| formula | space group | case | theory | remark | ionization energy [eV] |
|---|---|---|---|---|---|
| InGa2As2Sb | Cm | (010) surface, 8.4 Å film | r²SCAN | - | 5.1 |
| SnTeS4 | C2/m | sheet, 5 layers | HSE06+D3 | doubtful: the cell may not be fully relaxed | 6.1 |
| Cu2GeSSe2 | Cmc21 | (100) surface, 17.3 Å film | HSEsol+SOC | - | 5.5 |
| Cd1 F1 H1 O1 | - | thin film exposing the (010) face, ~11 Å thick, indexed on the ordered crystal's axes | PBEsol+D3(BJ) | - | 6.9 |
| (110)-oriented ruthenium monoboride surface | I41md | 4.0 Å thick | HSE | - | 5.1 |
| In2Al3P4Sb | Cm | (010) surface, 8.2 Å film | HSE | - | 5.8 |
| GdNbO4 | C2/c | (010) surface, 5.5 Å film | HISS | - | 8.7 |
| (110)-oriented Co2 Ni1 Rb2 S4 surface | Fmmm | 4.9 Å thick | vdW-DF2 | - | 3.2 |
| Pb5STe4 | C2/m | (010) surface, 4.5 Å film | HSE | - | 4.9 |
| (110)-oriented Mg1 Te2 Zn1 surface | I-42d | 15.5 Å thick | r²SCAN+rVV10 | - | 5.8 |
| Rb2N3I | P4/mbm | (100) surface, 6.2 Å film | GGA-PBEsol | - | 5.4 |
| (100)-oriented Cd3 Se1 Te4 Zn2 surface | I-4m2 | 8.8 Å thick | GGA-PBEsol | - | 5.2 |